Simulation summary

Within r2SCAN, Zr₅ZnGe₃ (space group P6₃/mcm) is found to have an unscreened Drude plasma energy of 3.10 eV, a minimum unscreened plasma energy over polarizations of 2.17 eV, a lowest plasmon energy of 17.26 eV, a fraction of incident sunlight absorbed by an opaque specimen of 48 %, a T_vis of a 10 nm film of 25 % and a hyperbolic bandwidth of 0.00 eV.

Ba₃Ag₂In (space group Cmmm) was studied in r2SCAN, where its unscreened Drude plasma energy equals 3.29 eV, its minimum unscreened plasma energy over polarizations equals 2.65 eV, its lowest plasmon energy equals 6.63 eV, its plasmonic figure of merit −ε′/ε″ at 633 nm equals 0.14, its fraction of incident sunlight absorbed by an opaque specimen equals 45 % and its T_vis of a 10 nm film equals 44 %.